Computed values

Q: What does PET-OMat-S (machine-learned potential) give for tetragonal Sc2GaAlN4 in I-4?
A: The G_VRH is 62.09 GPa, the Young's modulus E in the Hill approximation is 164.3 GPa, the elastic stiffness c11 is 212.5 GPa, the elastic stiffness c12 is 125.5 GPa, the elastic stiffness c13 is 130.6 GPa and the elastic stiffness c33 is 193.4 GPa.

Task: estimate the PET-OMat-S (machine-learned potential) result for monoclinic ordered Ta0.5Nb0.5Ru in P2/m.
Answer: G_VRH 80.72 GPa, Young's modulus E in the Hill approximation 217.0 GPa, ν (Hill average) 0.344, aggregate compressional wave velocity V_P 5.258 km/s, polycrystalline transverse sound velocity 2.564 km/s and Debye characteristic temperature from elastic data 339.7 K